Calculations on a Mn interstitial (Mn_i) in HfO2 (Pca21) with G0W0 from r²SCAN + r²SCAN relaxation energies (remark: a lower state may be missing; less sure for a partly filled d or f shell; a charge may not be stable; the host's gap may be too narrow; not converged with the cell's size; not checked against measurements) yield a (0/-1) level relative to the valence band maximum of 4.51 eV, a (-1/-2) level relative to the valence band maximum of 5.72 eV and a (-2/-3) level relative to the valence band maximum of 5.63 eV. With r²SCAN+rVV10, we obtain for a loss peak (mostly the O-H stretch of weakly hydrogen-bonded OH bonded to Si) in the infrared difference spectrum (after less before, reacting groups only, field normal to the surface, 20 cm-1 line width) of the step O-H* + HfCl4 → O-HfCl3* + HCl on α-quartz SiO2(10-10) with 7.6 vicinal silanols per nm² (cell area 1.3 nm²) (remark: such values missed their lab check in r2SCAN+rVV10; the product may have lower forms) a harmonic wavenumber of 3633 cm^-1.